Computed values

According to ωB97M-V//ωB97X-D3(BJ), gaseous ZrCpH (name: (cyclopentadienyl)hydridozirconium) (remark: not checked against measurements; a ground state's spin is unsure) has an adiabatic electron affinity (AEA) of 0.45 eV and a vertical electron detachment energy of the anion of 0.44 eV.

According to PBE0-D3(BJ)//ωB97X-D3(BJ), gaseous AlH3(OMe2) (name: (dimethyl ether)trihydridoaluminium) (remark: not checked against measurements; the ion is at best metastable; a dipole-bound anion wouldn't show in this basis) has an electron affinity (adiabatic, anion in loosely held pieces) of -0.26 eV.

At the PBE0-D3(BJ)//ωB97X-D3(BJ) level, gaseous NO3 (name: the neutral radical of the nitrato ligand) (remark: this method's mean absolute error is over its lab check's limit) shows an adiabatic electron affinity (AEA) of 3.80 eV.

According to r2SCAN-D4//ωB97X-D3(BJ), gaseous RhCp(cod) (name: (1,5-cyclooctadiene)(cyclopentadienyl)rhodium) (remark: not checked against measurements; the ion is at best metastable) has an adiabatic electron affinity (AEA) of -0.15 eV and a vertical electron detachment energy of the anion of 0.26 eV.